When one impact of a neutral 25 eV F atom on bare Ru(0001) (incident along the normal, aimed at a point 0.1 Å from the highest Ru atom, on a line that passes 0.10 Å from Ru at the top and 1.48 Å from Ru 2.0 Å below the top, slab at 0 K, depths below the host's highest atom, negative above it) is calculated with r²SCAN molecular dynamics (remark: one trajectory, not a mean), the projectile KE after 0.5 fs is 27.01 eV, the projectile KE after 4.3 fs is 28.39 eV, the projectile KE after 8 fs is 28.12 eV, the projectile KE after 12.4 fs is 1.35 eV, the projectile KE after 14.6 fs is 6.24 eV and the projectile KE after 20.1 fs is 14.60 eV. When B at an interstitial site in the Σ9(114)[1-10] symmetric tilt grain boundary of bcc Mo (1 B/(0.21 nm² GB), tension ⊥ GB, T = 0 K, fixed lateral cell, 36-site bicrystal, min. width 4.5 Å, GB–GB distance 14 Å, ε vs. clean bicrystal length, tension > 0) is calculated with DFT (PBEsol), the normal stress σn (ε = 0%) is -6.1 GPa, the normal stress σn (ε = 3%) is 6.7 GPa, the normal stress σn (ε = 6%) is 17.2 GPa, the normal stress σn (ε = 9%) is 25.3 GPa, the normal stress σn (ε = 12%) is 31.5 GPa and the normal stress σn (ε = 15%) is 35.9 GPa. We ran r2SCAN meta-GGA on an In atom (bonded to 6 O at 2.11 to 2.55 Å) in amorphous In-Zn mixed oxide with a molar In-to-Zn ratio of 2:1 (sample 2, generated by quenching, no defect introduced) (remark: such values missed their lab check, which had only other elements; a learned potential made the glass; the sign means little, as η is near 1) and found that its quadrupole coupling constant C_Q of ¹¹⁵In is 206 MHz and its asymmetry parameter of the nuclear quadrupole interaction is 0.92. When gaseous TeHPh (name: hydrido(phenyl)tellurium) is calculated with binary-encounter-Bethe (BEB) theory on Hartree-Fock orbitals with an ωB97M-V threshold (remark: not checked against measurements), the ⟨σ_ion v⟩ for Maxwellian electrons at kT_e = 2 eV is 1.1e-15 m³/s, the ⟨σ_ion v⟩ for Maxwellian electrons at kT_e = 3 eV is 6.6e-15 m³/s, the ⟨σ_ion v⟩ for Maxwellian electrons at kT_e = 5 eV is 3.4e-14 m³/s and the ⟨σ_ion v⟩ for Maxwellian electrons at kT_e = 10 eV is 1.5e-13 m³/s. When the gas-phase dissociative electron attachment e⁻ + Ru(PhEt)(dmbd) → Ru(PhEt)⁻ + dmbd (PhEt: ethylbenzene, dmbd: 2,3-dimethylbutadiene) is calculated with B2GP-PLYP-D3(BJ)//ωB97X-D3(BJ) (remark: not checked against measurements), the reaction threshold energy from thermochemistry at 0 K is 3.65 eV. We ran RPBE at r²SCAN's lattice on N on O's site next to N on O's site in wurtzite ZnO (space group P63mc) (charge +2, C1 symmetry, local vibrational mode: the only one, mainly a stretch of N-N) (remark: its lab check passed, but had no case like this; the structure may be metastable in r2SCAN; the structure changed as it relaxed) and found that its harmonic frequency ω is 2167 1/cm. When Ge (Fd-3m) with As on 3.12% of the Ge sites (1.4×10²¹ cm⁻³) (periodic array of neutral dopants, at the undoped r2SCAN lattice, no spin-orbit coupling, conduction band edge taken at L) is calculated with LAK on r²SCAN geometries (remark: the same calculation in HSE06 missed its lab check), the Burstein–Moss shift of the undoped host at the same electron concentration in the rigid-band approximation is 0.486 eV, the rigid-band electron optical effective mass of the undoped host at equal carrier density is 0.215 m_0 and the unscreened plasma energy Ep for an equal density of conduction electrons in the frozen band structure of the undoped crystal is 2.96 eV. When wurtzite AlN with Lu on 8.33% of the cation sites ((0001) film at +2% biaxial strain, one quasi-random Al44Lu4N48 cell, uniform polarization reversal through the layered hexagonal structure) is calculated with r²SCAN+rVV10, the VTS per cation is 19.62 Å^3, the c/a (TS) is 1.358 and the theoretical E_gap (at the transition state) is 3.4 eV. When the reaction SnCl₄(NH₃)(g) + e⁻ → SnCl₄⁺(g) + NH₃(g) + 2e⁻ is calculated with B2GP-PLYP-D3(BJ)//ωB97X-D3(BJ) (remark: not checked against measurements), the reaction threshold energy from thermochemistry at 0 K is 11.86 eV. When amorphous quaternary In-Ga-Zn-O oxide, In:Ga:Zn = 1:3:2 by atom count is calculated with r2SCAN meta-GGA (remark: a learned potential made the glass; sensitive to soft modes), the ionic part of the static dielectric constant is 7.9. We ran ωB97M-V//r²SCAN+rVV10 on the reaction MoO2Cl2 → MoO2Cl* + Cl* (dissociative adsorption) on bare monoclinic WO₃(001) (1.08 nm² surface cell) (remark: r2SCAN+rVV10 missed its lab check on barriers) and found that its barrier height referenced to the adsorbed state is 0.50 eV, its ΔETS with reactants at infinite separation as reference is -0.62 eV, its backward reaction barrier is 0.12 eV and its overall activation energy, largest rise from any state to a later one is 0.50 eV. When Si–O bond cleavage by H₂SO₄ in the low-k organosilicate cluster model Si(CH₃)(OH)₂-OSiH₃ in aqueous solution (3 additional explicit water molecules, 1 M preassociated etchant, associative pathway) is calculated with ωB97M-V/SMD//B3LYP-D4 (remark: this method missed its lab check), the E_elec(RC) rel. to isolated reactants is -56.3 kJ/mol, the ΔE_elec of TS1 (Si–O formation, H transfer) vs. separated reactants is -8.5 kJ/mol, the E_elec rel. to isolated reactants (INT, adduct) is -16.6 kJ/mol, the electronic energy of TS2 (Si-O bond cleavage and H transfer) relative to the separated reactants is 18.7 kJ/mol and the Eel(product complex) − Eel(separated reactants) is -35.0 kJ/mol. We ran DLPNO-CCSD(T)/CBS//B3LYP-D4 plus ωB97M-V/SMD solvation on the aqueous cleavage of the Si-C bond of Si(OH)3-CH2OH (a cluster model of a low-k film, as made or after a plasma) by water (+3 explicit H2O, pure H2O, associative) (remark: this method missed its lab check; in ωB97M-V/SMD it lies below a neighboring minimum, so is no barrier from that side) and found that its G(TS1) − ΣG(isolated reactants) at 25 °C (Si–O bond formation and 2 H transfers) is 94.5 kJ/mol. We ran scalar-relativistic ωB97M-V on the Y–Hg pair (neutral atoms, isolated) (lowest electronic state obtained, classical binary collision, repulsive part of the potential only, energy in the centre-of-mass frame) (remark: not checked against measurements) and found that its momentum-transfer cross section at 100 eV is 5.44 Å², its momentum-transfer cross section at 300 eV is 3.48 Å², its momentum-transfer cross section at 1000 eV is 2.01 Å² and its momentum-transfer cross section at 3000 eV is 1.11 Å². When an ordered monolayer of the alkyne C20H38 (R-C≡CH → RCC* + ½ H2, R = octadecyl) on bare W(110) surface (surface density 4.04 molecules per nm², 2 in each cell) is calculated with rev-vdW-DF2 (remark: this kind of calculation missed its lab check; such changes were mostly too negative), the Φ_coated − Φ_uncoated is -1.11 eV. When the gas-phase dissociation SiMe2(NiPr2) → SiMe(NiPr2) + CH3 is calculated with r²SCAN-D4//ωB97X-D3(BJ) (remark: not checked against measurements), the bond dissociation energy at 0 K is 2.12 eV.